First-principles data

AuIn4 (space group I41/a) by MACE-MPA-0 (machine-learned potential) => atomic volume 26 A^3/atom
AgLaCa2S4 (space group P2/m) by rMS-RPBEl => calculated bandgap energy 1.3 eV